Calculated properties

| Formula | Space group | System | Functional | Remark | Energy relative to the ferromagnetic start [meV per Ni atom] |
|---|---|---|---|---|---|
| Rb₂LiNiF₆ | Fm3̄m, no. 225 | non-spin-polarized | r2SCAN-L | doubtful: it includes the strain energy of another functional's geometry | 374.8 |
| InNiF6 | R-3 | spins alternating (0001) planes | DFT-r2SCAN | doubtful: it includes the strain energy of another functional's geometry | 48.22 |
| NiAg | Pmma, no. 51 | antiferromagnetic order between adjacent (010) planes | TM | doubtful: it includes the strain energy of another functional's geometry | 13.14 |
| NiGaF6 | R-3 | no spin | OFR2 | doubtful: it includes the strain energy of another functional's geometry | 328.8 |
| Pd₂Ni | I4/mmm, no. 139 | non-spin-polarized | RPA@PBEsol | doubtful: it includes the strain energy of another functional's geometry | 185.1 |
| Ni₅B₂ | Cmmm, no. 65 | non-spin-polarized | DFT (LDA) | doubtful: it includes the strain energy of another functional's geometry | -3.63 |
| Sc4NiIn3 | P4/mmm | no spin | WC | doubtful: it includes the strain energy of another functional's geometry | -4.54 |
| PdPtNi₆ | P6̄m2, no. 187 | non-spin-polarized | DFT-r2SCAN | doubtful: it includes the strain energy of another functional's geometry | 113.9 |
| Au3Ni4 | C2/m | spins alternating (010) planes | AM05 | doubtful: it includes the strain energy of another functional's geometry | 9.56 |
| Pt₅Ni₃ | Cmmm, no. 65 | antiferromagnetic order between adjacent (100) planes | DFT-r2SCAN | doubtful: it includes the strain energy of another functional's geometry | 90.29 |
| Ni₃PtAg₅ | Imm2, no. 44 | non-spin-polarized | DFT-r2SCAN | doubtful: it includes the strain energy of another functional's geometry | 61.18 |
| Pt₄AuNi₅ | P4/mmm, no. 123 | non-spin-polarized | DFT-HSE06 | doubtful: it includes the strain energy of another functional's geometry | 647.3 |
| Pt₃Ni₃Cd₂ | Pmmm, no. 47 | non-spin-polarized | DFT-HSE06 | doubtful: it includes the strain energy of another functional's geometry | 534.0 |